compound; symmetry; case; theory; result
monoclinic ScIn2Te4; C2/m; -; rev-vdW-DF2; density of states N(E) averaged over approximately EF ± 0.4 eV 0.427 states/eV per atom
monoclinic Y4GaAsS2; P2/m; Cl-on-S substitution (Cl_S) (site 2 of 2), 1 in 8; r²SCAN+D3(BJ)-ATM; energy of substitution 1.19 eV
rhombohedral KScSe2; R-3m; -; r²SCAN+rVV10; mean atomic volume 25.7 Å³ per atom
tetragonal Sc5SnBi4(1 0 0) surface; I4/m; 9.4 Å film; r²SCAN+D3(BJ)+SOC; density of states N(E) averaged over approximately EF ± 0.2 eV 0.435 states/eV per atom
triclinic Ag7Al3; P1; neutral Al vacancy (V_Al) (site 3 of 3), 30-atom cell; r2SCAN meta-GGA; density of states N(E) averaged over approximately EF ± 0.4 eV 0.277 states/eV per atom
Hf3Ti5Ru2; P1; -; r2SCAN meta-GGA; "density 9.243 g/cm³; mean nearest-neighbour distance 2.666 Å; a-axis lattice constant 5.446 Å; b 5.550 Å; unit-cell parameter c 6.327 Å; mean bond length at the Ti site for 14-fold coordination 3.043 Å"
monoclinic In2HfSiO7; Cm; Ge-on-In substitution (Ge_In), 1 in 6; PET-OMat-S (machine-learned potential); energy of substitution 1.35 eV
trigonal Zr2Pd4ZnAl(10-10) surface; P-3m1; 3.7 Å film; vdW-DF3-opt2; density of states N(E) averaged over approximately EF ± 0.2 eV 0.803 states/eV per atom